Calculated properties

Task: estimate the r2SCAN+rVV10 result for Pt incorporated on the Mg sublattice in tetragonal ordered Mg0.5Zn0.5Se (P-4m2) (chemically ordered alloy) (remark: this charge state isn't settled).
Answer: dNN(Pt–Se) at q = +2 2.45 Å, off-center distance of the Pt dopant, charge state +2 0.02 Å, dNN(Pt–Se) at q = +1 2.50 Å and off-center distance of the Pt dopant, charge state +1 0.01 Å